Relaxed structures from a DFT study of these cases:
- an O vacancy with added N near the interface of Al2O3 on Ga-terminated GaAs(001)
- an O vacancy near the interface of Al2O3 on Ga-terminated GaAs(001)

They can include metastable forms and reference structures, such as a clean host or a free molecule. Learned potentials proposed many of the starting structures, and made any amorphous part.

A periodic cell (Al56As48Ga56H2NO94, charge -1), relaxed in HSE06:
257
Lattice="11.3358 0 0 0 11.3358 0 -0.0466 0.1965 31.2178" pbc="T T T"
O 1.729 4.085 0.25
Ga 8.671 8.705 0.157
Ga 2.568 8.83 0.22
Ga 8.166 2.752 0.255
Ga 5.807 5.509 0.329
Ga 0.137 11.263 0.317
Ga 5.267 0.476 0.48
Ga 2.869 2.908 0.974
As 9.824 4.294 1.378
As 1.266 7.153 1.466
As 7.082 7.268 1.486
As 4.112 10.052 1.694
As 9.906 10.056 1.739
As 1.352 1.333 1.918
As 6.972 1.459 1.868
As 4.38 4.441 1.953
Ga 8.479 5.741 2.915
Ga 11.235 2.97 2.984
Ga 2.706 5.846 3.031
Ga 5.627 8.607 2.996
Ga 11.312 8.532 3.05
Ga 8.463 0.045 3.193
Ga 5.716 2.965 3.329
Ga 2.806 11.344 3.294
As 1.35 4.345 4.442
As 9.872 7.119 4.441
As 4.188 7.222 4.449
As 9.87 1.559 4.496
As 7.02 9.952 4.525
As 4.226 1.502 4.609
As 7.16 4.43 4.559
As 1.346 9.917 4.576
Ga 11.287 0.096 5.905
Ga 2.762 2.943 5.934
Ga 11.297 5.745 5.902
Ga 5.62 5.8 5.887
Ga 8.471 8.531 5.908
Ga 5.652 0.071 5.982
Ga 8.504 2.948 5.968
Ga 2.817 8.571 5.967
As 1.371 1.49 7.345
As 4.225 4.359 7.308
As 1.388 7.149 7.34
As 9.888 9.988 7.305
As 7.077 1.515 7.351
As 9.916 4.341 7.369
As 7.041 7.16 7.353
As 4.225 9.99 7.373
Ga 8.501 0.077 8.742
Ga 5.634 2.933 8.75
Ga 2.798 0.068 8.776
Ga 11.304 2.904 8.782
Ga 8.467 5.735 8.774
Ga 2.826 5.761 8.754
Ga -0.013 8.597 8.755
Ga 5.651 8.588 8.791
As 4.244 1.481 10.149
As 1.415 4.33 10.13
As 9.9 7.169 10.149
As 9.894 1.471 10.192
As 7.054 4.319 10.2
As 4.218 7.183 10.195
As 1.396 9.991 10.218
As 7.103 10.006 10.157
Ga 2.799 2.889 11.529
Ga 0.014 5.757 11.542
Ga 5.694 0.078 11.572
Ga 8.45 2.856 11.625
Ga 5.651 5.78 11.608
Ga 8.514 8.592 11.588
Ga -0.018 0.084 11.65
Ga 2.818 8.576 11.68
As 4.198 4.299 12.909
As 9.947 4.302 12.906
As 1.411 1.545 13.01
As 1.362 7.125 13.049
As 7.075 7.229 12.999
As 4.3 10.046 13.01
As 7.048 1.438 13.091
As 9.93 9.956 13.051
Ga 8.587 5.774 14.256
Ga 2.898 0.174 14.399
Ga 5.545 2.929 14.394
Ga -0.017 2.97 14.442
Ga 2.755 5.589 14.387
Ga 5.694 8.658 14.505
Ga 8.48 11.285 14.508
Ga 0.03 8.598 14.554
As 7.118 4.37 15.55
As 4.273 7.003 15.624
As 9.969 1.42 15.803
As 9.885 7.055 15.843
As 1.736 9.922 15.762
As 4.142 1.657 15.962
As 1.328 4.34 15.97
As 7.135 9.926 16.103
Ga 8.289 2.792 16.894
Ga 0.362 0.125 16.986
Ga 5.767 5.725 17.03
Ga 5.794 0.356 17.198
Ga 2.947 8.037 17.31
Ga 0.236 6.115 17.429
Ga 8.277 7.958 17.438
Ga 2.403 2.77 17.574
N 1.22 7.643 17.837
O 6.996 1.732 17.877
H 5.022 4.718 17.973
O 6.644 7.131 17.953
O 1.354 1.288 18.187
O 8.695 3.639 18.459
O 11.246 10.479 18.486
O 4.297 8.387 18.605
O 4.718 11.178 18.653
O 11.251 5.036 18.932
O 9.355 7.875 18.89
O 2.832 3.891 19.01
Al 0.7 8.942 18.973
Al 7.525 2.416 19.493
Al 5.798 7.603 19.541
O 2.127 10.02 19.49
Al 1.053 0.142 19.625
Al 10.003 3.87 19.688
Al 3.876 9.706 19.743
Al 5.195 0.715 20.063
O 6.365 3.765 20.078
Al 4.368 4.027 20.093
Al 1.345 4.73 20.129
O 4.874 6.018 20.191
O 6.899 0.712 20.295
O 9.091 2.308 20.349
O 0.305 3.14 20.371
O 1.841 6.55 20.355
O 7.279 6.899 20.458
Al 8.847 7.684 20.534
O 6.076 9.284 20.463
O 0.06 8.598 20.623
O 4.359 2.179 20.658
Al 7.199 5.187 20.818
O 10.882 11.321 20.827
O 9.007 4.9 20.875
Al 3.441 6.646 21.045
O 1.831 0.978 21.065
O 3.828 8.396 21.118
O 8.743 9.361 21.13
Al 7.333 10.479 21.204
O 4.245 10.969 21.154
O 3.078 4.615 21.306
Al 9.706 1.14 21.399
Al 0.514 7.038 21.441
Al 10.424 9.775 21.546
O 0.274 5.243 21.696
Al 3.409 1.143 21.781
Al 0.865 2.273 21.751
O 9.896 7.134 22.029
O 8.516 0.259 22.242
Al 5.009 9.259 22.189
Al 9.951 5.261 22.4
O 6.703 5.188 22.535
O 10.727 1.866 22.672
O 6.445 10.317 22.848
O 2.092 2.812 22.906
O 3.516 6.548 22.923
O 5.998 7.869 23.048
Al 2.928 4.506 23.067
O 1.021 7.653 23.051
O 6.635 2.117 23.277
O 8.979 3.867 23.343
Al 5.356 6.185 23.339
O 10.724 9.685 23.315
O 3.957 0.86 23.437
Al 7.193 3.797 23.522
O 3.683 9.41 23.559
O 4.579 4.382 23.654
Al 7.62 0.356 23.761
Al 10.622 7.635 23.819
Al 2.619 7.924 23.789
Al 9.801 2.481 24.041
O 10.578 5.84 24.039
Al 7.093 8.884 24.074
O 1.462 0.695 24.291
Al 5.293 1.63 24.276
Al 3.047 10.897 24.429
Al 0.349 10.673 24.454
Al 1.496 2.594 24.645
O 1.972 4.492 24.608
O 8.202 10.206 24.589
O 8.749 7.829 24.681
O 8.719 1.405 24.857
O 11.12 3.1 25.003
O 1.734 9.694 24.998
O 5.279 6.286 25.094
O 6.381 0.511 25.216
O 6.783 4.208 25.173
Al 4.975 4.461 25.423
Al 10.871 4.832 25.404
O 4.637 2.65 25.525
O 2.316 7.208 25.49
Al 9.451 9.392 25.493
O 10.99 8.175 25.578
O 6.082 8.962 25.623
O 10.586 10.782 25.818
O 3.954 11.393 25.916
Al 2.227 5.495 26.049
Al 1.305 8.482 26.22
O 9.382 5.137 26.343
Al 5.842 7.341 26.342
Al 7.759 1.162 26.421
O 1.999 2.305 26.393
Al 5.619 10.532 26.357
Al 8.956 7.11 26.494
Al 3.669 1.717 26.597
Al 7.59 4.583 26.712
O 3.735 4.883 26.669
O 0.602 5.264 26.766
O 7.331 6.514 26.814
O 7.903 2.79 27.052
O 8.864 8.921 27.099
Al 10.513 11.083 27.546
O 4.607 7.247 27.596
O 6.654 11.5 27.611
O 2.065 9.032 27.744
O 9.049 0.68 27.802
Al 0.839 2.298 27.789
O 6.039 4.542 27.805
O 4.806 9.853 27.836
O 0.669 0.557 28.026
O 10.66 3.166 28.006
O 9.925 6.924 27.999
Al 10.396 5.187 28.091
O 4.332 1.68 28.206
Al 4.503 5.553 28.272
Al 8.999 2.669 28.431
Al 3.723 8.555 28.375
O 10.993 9.704 28.51
O 8.619 4.522 28.752
Al 9.645 8.552 28.758
Al 4.83 11.327 28.758
Al 1.407 10.361 28.91
O 1.848 2.836 29.126
O 3.04 5.375 29.142
Al 7.688 11.461 29.204
Al 6.947 4.872 29.287
O 3.011 11.297 29.279
Al 3.127 1.718 29.527
O 0.097 5.353 29.58
O 5.689 6.047 29.739
O 8.413 9.848 29.714
Al 1.707 4.577 29.795
O 8.286 1.853 29.877
O 3.494 8.487 30.05
O 6.005 11.458 30.074
H 10.774 0.983 30.412
O 9.784 7.733 30.466
O 1.17 10.153 30.696
O 6.908 4.233 30.92
O 3.937 1.97 31.045
Ga 10.858 6.268 31.131

A periodic cell (Al56As48Ga56H2NO94, net moment 1 μB), relaxed in HSE06:
257
Lattice="11.3358 0 0 0 11.3358 0 -0.0466 0.1965 31.2178" pbc="T T T"
Ga 8.671 8.696 0.146
Ga 8.17 2.749 0.25
O 1.752 4.096 0.235
Ga 2.573 8.823 0.225
Ga 5.806 5.494 0.311
Ga 0.133 11.255 0.306
Ga 5.272 0.47 0.487
Ga 2.864 2.905 0.978
As 9.816 4.293 1.374
As 1.257 7.151 1.461
As 7.067 7.264 1.468
As 4.103 10.053 1.697
As 9.895 10.054 1.729
As 1.334 1.335 1.907
As 6.968 1.465 1.866
As 4.376 4.443 1.947
Ga 8.457 5.739 2.904
Ga 11.215 2.965 2.984
Ga 2.691 5.842 3.023
Ga 11.29 8.527 3.043
Ga 5.608 8.598 2.99
Ga 8.447 0.038 3.186
Ga 5.699 2.963 3.326
Ga 2.781 11.344 3.288
As 1.326 4.345 4.435
As 9.842 7.118 4.433
As 4.159 7.222 4.447
As 9.843 1.557 4.493
As 6.994 9.951 4.516
As 4.198 1.503 4.602
As 7.134 4.433 4.556
As 1.315 9.918 4.568
Ga 11.251 0.091 5.899
Ga 2.729 2.94 5.927
Ga 11.261 5.741 5.89
Ga 5.582 5.796 5.881
Ga 8.433 8.526 5.899
Ga 5.617 0.066 5.971
Ga 8.468 2.945 5.961
Ga 2.776 8.568 5.96
As 1.33 1.491 7.338
As 7.033 1.516 7.344
As 4.181 4.36 7.307
As 1.341 7.147 7.335
As 6.995 7.162 7.348
As 9.842 9.987 7.3
As 9.875 4.342 7.362
As 4.176 9.996 7.364
Ga 8.447 0.072 8.731
Ga 5.585 2.929 8.742
Ga 2.769 5.754 8.749
Ga 11.266 8.591 8.745
Ga 2.754 0.077 8.771
Ga 11.253 2.897 8.769
Ga 8.418 5.733 8.759
Ga 5.584 8.581 8.776
As 1.349 4.324 10.131
As 9.832 7.173 10.147
As 7.019 10.017 10.139
As 4.183 1.5 10.159
As 9.839 1.468 10.187
As 7.004 4.319 10.19
As 4.152 7.179 10.193
As 1.341 9.991 10.201
Ga 2.738 2.91 11.548
Ga 11.275 5.75 11.529
Ga 5.621 0.086 11.569
Ga 11.267 0.077 11.629
Ga 8.391 2.852 11.611
Ga 5.587 5.768 11.59
Ga 8.405 8.59 11.556
Ga 2.739 8.577 11.667
As 4.13 4.331 12.935
As 9.875 4.297 12.912
As 1.353 1.528 13.023
As 1.302 7.096 13.036
As 6.975 7.233 12.99
As 4.243 10.023 13.003
As 9.828 9.963 13.001
As 6.979 1.45 13.09
Ga 8.433 5.732 14.221
Ga 2.866 0.137 14.397
Ga 5.459 2.927 14.39
Ga 11.28 2.985 14.431
Ga 11.175 8.494 14.443
Ga 2.81 5.724 14.452
Ga 5.533 8.573 14.535
Ga 8.429 11.309 14.48
As 6.923 4.446 15.582
As 1.411 9.966 15.618
As 9.872 1.49 15.793
As 9.762 6.975 15.823
As 1.358 4.319 15.939
As 3.938 7.314 15.87
As 4.092 1.614 15.98
As 7.056 9.947 16.038
Ga 8.195 2.897 16.871
Ga 0.24 0.203 17.013
Ga 5.526 5.894 17.009
Ga 5.806 0.384 17.21
Ga 0.207 6.018 17.319
Ga 8.134 8.024 17.306
Ga 2.379 2.731 17.591
N 0.827 7.726 17.822
O 6.979 1.773 17.883
H 4.952 4.832 18.046
O 6.616 7.164 17.97
O 1.351 1.208 18.215
O 8.712 3.665 18.447
O 11.184 10.464 18.482
Ga 2.417 8.133 18.642
Al 10.971 8.741 18.733
O 4.812 11.219 18.713
O 9.298 8.098 18.845
O 4.273 8.276 18.791
O 11.304 4.986 18.884
O 2.816 3.89 19.026
O 2.357 9.925 19.446
Al 7.57 2.44 19.481
Al 5.84 7.58 19.586
Al 1.15 11.269 19.61
Al 10.041 3.859 19.663
Al 4.156 9.774 19.838
Al 5.231 0.84 20.1
O 6.415 3.781 20.072
Al 4.397 4.086 20.085
Al 1.378 4.689 20.098
O 2.02 6.811 20.216
O 6.938 0.778 20.319
O 9.155 2.304 20.307
O 4.958 6.009 20.3
O 0.341 3.167 20.436
O 7.355 6.903 20.428
O 6.081 9.322 20.412
O 11.232 8.61 20.545
Al 8.874 7.73 20.584
O 4.362 2.273 20.7
O 9.079 4.915 20.846
Al 7.259 5.187 20.819
O 10.93 11.298 20.825
O 1.896 0.884 21.038
Al 3.54 6.689 21.14
O 8.72 9.396 21.134
Al 7.327 10.531 21.206
O 4.35 11.062 21.207
O 3.034 4.731 21.284
Al 0.631 7.174 21.348
O 3.913 8.44 21.262
Al 9.758 1.145 21.374
O 0.354 5.425 21.529
Al 10.383 9.822 21.602
Al 0.922 2.176 21.717
Al 3.433 1.199 21.837
O 9.863 7.167 22.069
O 8.579 0.261 22.232
Al 10.043 5.311 22.345
Al 5.068 9.271 22.332
O 6.79 5.199 22.538
O 10.788 1.83 22.66
O 2.191 2.76 22.836
O 6.5 10.331 22.855
O 3.579 6.556 22.977
O 1.097 7.733 22.971
Al 3.002 4.496 23.054
O 6.088 7.868 23.073
O 6.706 2.121 23.279
O 9.07 3.873 23.309
O 10.762 9.688 23.328
Al 5.441 6.177 23.362
O 4.01 0.876 23.483
Al 7.282 3.8 23.52
O 4.651 4.381 23.636
O 3.773 9.425 23.658
Al 7.687 0.35 23.767
Al 10.679 7.637 23.797
Al 2.672 7.954 23.809
Al 9.863 2.473 24.02
O 10.713 5.833 23.978
Al 7.192 8.848 24.122
O 1.514 0.696 24.284
Al 5.37 1.633 24.292
Al 0.399 10.677 24.465
Al 3.103 10.918 24.478
Al 1.561 2.583 24.626
O 2.034 4.456 24.564
O 8.281 10.194 24.576
O 8.793 7.811 24.693
O 8.785 1.401 24.847
O 11.184 3.096 24.97
O 1.781 9.693 24.997
O 5.347 6.283 25.108
O 6.448 0.496 25.215
O 6.858 4.223 25.159
Al 5.05 4.46 25.435
Al 10.906 4.826 25.372
O 4.72 2.657 25.539
O 2.333 7.198 25.468
O 11.044 8.174 25.549
Al 9.519 9.383 25.503
O 6.154 8.959 25.644
O 10.641 10.778 25.826
Al 2.263 5.477 26.017
O 4.012 11.409 25.953
Al 1.346 8.478 26.226
O 9.425 5.152 26.3
Al 7.814 1.152 26.421
O 2.054 2.309 26.379
Al 5.89 7.34 26.366
Al 5.673 10.529 26.379
Al 8.992 7.104 26.5
Al 3.731 1.743 26.614
O 3.767 4.877 26.637
Al 7.644 4.58 26.72
O 0.643 5.247 26.727
O 7.375 6.514 26.844
O 7.94 2.783 27.031
O 8.911 8.915 27.094
O 4.627 7.247 27.585
Al 10.555 11.089 27.554
O 6.701 11.5 27.613
O 2.103 9.033 27.739
O 9.095 0.689 27.794
Al 0.877 2.303 27.772
O 6.051 4.538 27.764
O 4.849 9.846 27.851
O 0.712 0.562 28.017
O 10.69 3.171 27.982
O 9.985 6.923 27.982
Al 10.436 5.182 28.069
O 4.37 1.688 28.229
Al 4.508 5.549 28.251
Al 9.031 2.66 28.416
Al 3.756 8.551 28.384
O 11.031 9.702 28.505
O 8.622 4.527 28.692
Al 9.683 8.549 28.759
Al 4.846 11.323 28.771
Al 1.441 10.36 28.912
O 1.875 2.84 29.115
O 3.025 5.393 29.086
Al 7.709 11.461 29.214
Al 6.95 4.863 29.259
O 3.037 11.297 29.277
Al 3.146 1.719 29.534
O 0.105 5.339 29.571
O 5.677 6.019 29.716
O 8.439 9.849 29.703
Al 1.723 4.58 29.782
O 8.306 1.857 29.864
O 3.507 8.487 30.055
O 6.025 11.455 30.081
H 10.772 0.96 30.387
O 9.79 7.723 30.454
O 1.188 10.156 30.693
O 6.925 4.233 30.893
O 3.941 1.964 31.057
Ga 10.864 6.256 31.125

A periodic cell (Al56As48Ga56H2NO94, net moment 1 μB), relaxed in HSE06:
257
Lattice="11.3358 0 0 0 11.3358 0 -0.0466 0.1965 31.2178" pbc="T T T"
O 1.741 4.085 0.237
Ga 8.67 8.693 0.155
Ga 2.571 8.82 0.227
Ga 8.165 2.743 0.256
Ga 5.802 5.497 0.322
Ga 0.135 11.252 0.314
Ga 5.263 0.468 0.485
Ga 2.864 2.901 0.975
As 9.818 4.287 1.386
As 1.258 7.147 1.47
As 7.071 7.262 1.485
As 4.103 10.048 1.703
As 9.898 10.05 1.739
As 1.34 1.33 1.918
As 6.965 1.456 1.872
As 4.374 4.437 1.955
Ga 8.464 5.734 2.917
Ga 11.221 2.96 2.993
Ga 2.694 5.838 3.033
Ga 5.612 8.597 3.001
Ga 11.297 8.525 3.053
Ga 8.45 0.036 3.194
Ga 5.703 2.959 3.333
Ga 2.788 11.339 3.299
As 1.332 4.341 4.449
As 9.852 7.114 4.447
As 9.849 1.552 4.506
As 4.166 7.218 4.46
As 7.001 9.948 4.53
As 4.207 1.499 4.615
As 7.141 4.426 4.569
As 1.324 9.913 4.584
Ga 11.262 0.089 5.912
Ga 2.74 2.937 5.939
Ga 11.273 5.738 5.906
Ga 5.594 5.793 5.894
Ga 8.446 8.524 5.911
Ga 5.629 0.065 5.985
Ga 8.479 2.942 5.976
Ga 2.788 8.565 5.978
As 4.195 4.355 7.322
As 9.855 9.984 7.317
As 1.343 1.489 7.354
As 7.047 1.511 7.365
As 9.889 4.339 7.381
As 1.356 7.141 7.356
As 7.011 7.159 7.363
As 4.194 9.993 7.384
Ga 2.769 0.075 8.785
Ga 8.465 0.07 8.753
Ga 5.599 2.927 8.76
Ga 11.272 2.899 8.788
Ga 2.791 5.749 8.768
Ga 8.433 5.733 8.777
Ga 5.612 8.583 8.794
Ga 11.283 8.589 8.761
As 4.199 1.495 10.181
As 9.861 1.466 10.207
As 1.375 4.318 10.157
As 7.018 4.319 10.21
As 4.181 7.178 10.209
As 9.85 7.173 10.169
As 1.363 9.987 10.22
As 7.048 10.01 10.172
Ga 11.302 5.755 11.542
Ga 5.638 0.079 11.59
Ga 11.292 0.077 11.647
Ga 2.758 2.898 11.579
Ga 8.408 2.851 11.625
Ga 5.613 5.773 11.616
Ga 8.442 8.59 11.598
Ga 2.774 8.576 11.679
As 9.904 4.298 12.916
As 4.151 4.337 12.958
As 7.003 7.236 13.035
As 4.261 10.02 13.038
As 9.873 9.964 13.042
As 6.995 1.448 13.101
As 1.386 1.501 13.056
As 1.329 7.112 13.053
Ga 8.497 5.742 14.241
Ga 5.488 2.932 14.405
Ga 11.286 2.961 14.426
Ga 2.892 0.128 14.452
Ga 2.786 5.698 14.458
Ga 11.286 8.566 14.489
Ga 8.438 11.304 14.492
Ga 5.571 8.598 14.576
As 6.996 4.43 15.579
As 9.877 1.482 15.794
As 9.84 7.025 15.836
As 1.551 9.927 15.794
As 1.364 4.283 15.94
As 4.032 7.205 15.88
As 4.122 1.627 15.996
As 7.094 9.945 16.079
Ga 8.229 2.882 16.894
Ga 0.225 0.192 16.986
Ga 5.631 5.824 17.043
Ga 5.829 0.39 17.23
Ga 0.2 5.945 17.316
Ga 8.206 8.019 17.348
Ga 2.385 2.717 17.604
Ga 2.684 8.543 17.709
O 7.004 1.771 17.891
N 0.971 7.638 17.922
H 5.029 4.759 18.037
O 6.671 7.157 17.963
O 1.298 1.238 18.186
O 8.707 3.679 18.462
O 11.163 10.435 18.453
O 4.339 8.405 18.657
O 4.815 11.231 18.701
Al 11.078 8.732 18.833
O 11.255 5.049 18.917
O 9.401 8.042 18.876
O 2.826 3.882 19.001
O 2.344 10.008 19.222
Al 7.551 2.438 19.501
Al 5.818 7.617 19.551
Al 1.136 11.297 19.561
Al 10.028 3.867 19.686
Al 4.035 9.764 19.795
Al 5.22 0.798 20.116
O 6.388 3.782 20.078
Al 4.378 4.056 20.08
Al 1.371 4.745 20.126
O 4.909 6.056 20.22
O 6.928 0.76 20.33
O 9.134 2.305 20.32
O 1.868 6.609 20.266
O 0.339 3.165 20.368
O 7.338 6.907 20.413
O 6.075 9.307 20.46
Al 8.868 7.702 20.593
O 11.304 8.607 20.604
O 4.355 2.239 20.695
Al 7.235 5.194 20.812
O 10.906 11.286 20.8
O 9.044 4.91 20.863
O 1.864 0.89 21.009
Al 3.457 6.699 21.037
O 8.733 9.376 21.133
O 3.836 8.446 21.163
Al 7.33 10.51 21.219
O 4.293 11.026 21.189
O 3.066 4.665 21.272
Al 9.74 1.129 21.367
Al 0.564 7.08 21.41
O 0.302 5.304 21.644
Al 10.398 9.809 21.61
Al 0.898 2.202 21.681
Al 3.396 1.189 21.823
O 9.882 7.139 22.052
O 8.568 0.247 22.24
Al 5.028 9.268 22.248
Al 9.99 5.267 22.391
O 6.754 5.203 22.527
O 10.768 1.849 22.633
O 2.165 2.744 22.824
O 3.543 6.557 22.91
O 6.473 10.328 22.856
Al 2.976 4.485 23.031
O 1.051 7.687 23.014
O 6.041 7.873 23.042
O 6.675 2.112 23.275
O 9.02 3.859 23.32
Al 5.388 6.187 23.326
O 10.746 9.685 23.341
O 3.987 0.855 23.461
Al 7.23 3.797 23.514
O 4.624 4.382 23.618
O 3.725 9.406 23.6
Al 7.662 0.349 23.768
Al 10.651 7.623 23.829
Al 2.647 7.924 23.789
Al 9.838 2.462 24.009
O 10.636 5.827 24.022
Al 7.136 8.867 24.095
O 1.491 0.685 24.277
Al 5.336 1.617 24.283
Al 0.382 10.666 24.481
Al 3.082 10.896 24.453
Al 1.537 2.572 24.612
O 2.024 4.442 24.556
O 8.245 10.192 24.581
O 8.778 7.813 24.686
O 8.763 1.396 24.847
O 11.159 3.088 24.962
O 1.767 9.689 25.011
O 5.301 6.286 25.079
O 6.423 0.499 25.218
O 6.814 4.213 25.16
Al 5.006 4.458 25.406
Al 10.873 4.808 25.395
O 4.674 2.651 25.516
O 2.324 7.184 25.465
Al 9.486 9.381 25.504
O 11.024 8.171 25.571
O 6.114 8.955 25.627
O 10.612 10.775 25.832
O 3.991 11.396 25.932
Al 2.244 5.463 26.01
Al 1.336 8.464 26.226
O 9.394 5.131 26.327
Al 5.856 7.332 26.342
Al 7.792 1.15 26.422
O 2.025 2.297 26.373
Al 5.65 10.524 26.372
Al 8.964 7.098 26.501
Al 3.701 1.727 26.599
O 3.753 4.872 26.639
Al 7.606 4.571 26.714
O 0.626 5.235 26.731
O 7.342 6.505 26.816
O 7.92 2.78 27.04
O 8.883 8.907 27.099
O 4.615 7.237 27.585
Al 10.535 11.081 27.56
O 6.681 11.491 27.613
O 2.086 9.017 27.747
O 9.073 0.681 27.801
Al 0.859 2.294 27.771
O 6.045 4.531 27.79
O 4.828 9.84 27.845
O 0.694 0.553 28.023
O 10.673 3.16 27.987
O 9.948 6.912 27.991
Al 10.404 5.171 28.087
O 4.349 1.676 28.213
Al 4.506 5.541 28.256
Al 9.012 2.655 28.424
Al 3.743 8.541 28.385
O 11.011 9.696 28.513
O 8.621 4.514 28.731
Al 9.662 8.541 28.761
Al 4.834 11.317 28.766
Al 1.425 10.351 28.914
O 1.861 2.832 29.113
O 3.032 5.375 29.105
Al 7.695 11.454 29.214
Al 6.946 4.858 29.279
O 3.024 11.29 29.28
Al 3.135 1.713 29.527
O 0.098 5.338 29.575
O 5.681 6.026 29.73
O 8.425 9.842 29.713
Al 1.714 4.572 29.782
O 8.292 1.848 29.874
O 3.505 8.481 30.059
O 6.01 11.451 30.079
H 10.771 0.967 30.405
O 9.784 7.719 30.463
O 1.18 10.147 30.699
O 6.915 4.229 30.915
O 3.934 1.962 31.051
Ga 10.86 6.252 31.131
